Calculated properties

InNi$_4$Y (F$\bar{4}$3m) | r²SCAN | formation energy -0.36 eV per atom
NbUCsO$_6$ (P2$_1$/c) | r2SCAN+U | formation energy -3.05 eV per atom
Sn$_2$Ca$_2$P$_3$ (R$\bar{3}$m) | r²SCAN | formation energy -0.74 eV per atom
Ga$_3$Mn$_2$ (P4/m) | r²SCAN | formation energy -0.18 eV per atom
Rb2Mn3Te4 (Ccce) | r2SCAN+rVV10 | formation energy -0.91 eV per atom
CoSeI (Pmmn) | r2SCAN+rVV10 | formation energy -0.24 eV per atom
ZnLaGe (P6$_3$/mmc) | PBE | formation energy -0.69 eV per atom
ZnAgKTe$_2$ (I$\bar{4}$m2) | r2SCAN+rVV10 | formation energy -0.61 eV per atom
LaRu2P2 (I4/mmm) | r²SCAN | formation energy -1.16 eV per atom
LaSi$_2$ (P6/mmm) | r²SCAN | formation energy -0.67 eV per atom; vs experiment: LaSi2 (I41/amd): formation enthalpy = -183 kJ/mol (298 K)
Pb$_3$Y (Pm$\bar{3}$m) | r²SCAN | formation energy -0.37 eV per atom; vs experiment: formation enthalpy = -0.2905 eV/atom (direct isoperibol calorimetry)
GaCsH$_4$ (Pnma) | r²SCAN | formation energy -0.28 eV per atom
Be$_3$NiMnNb (R3m) | r²SCAN | formation energy -0.28 eV per atom
InBa$_2$O$_3$Cl (P4/nmm) | PBE | formation energy -2.29 eV per atom
Ga$_2$Ir$_3$Mn (P4/mmm) | r²SCAN | formation energy -0.47 eV per atom
ThGeS (I4/mmm) | r²SCAN | formation energy -1.59 eV per atom
Be$_7$Se$_4$S$_3$ (C2) | HSEsol | formation energy -1.06 eV per atom
WCl2F3 (Cm) | r2SCAN+U+rVV10 | formation energy -1.94 eV per atom
MnCrLaGe$_2$ (P4$_2$/mmc) | PBE | formation energy -0.43 eV per atom
TaPbO$_4$ (C2/c) | r2SCAN+rVV10 | formation energy -2.35 eV per atom
NaLi3Pt2Bi2 (R3m) | r²SCAN | formation energy -0.49 eV per atom
Be$_2$La$_2$O$_5$ (C2/c) | PBE | formation energy -2.93 eV per atom
K$_2$Si$_5$S$_{11}$ (P1) | r2SCAN+rVV10 | formation energy -0.93 eV per atom
Ba$_2$NO$_6$H$_3$ (P$\bar{6}$2m) | PBE | formation energy -1.55 eV per atom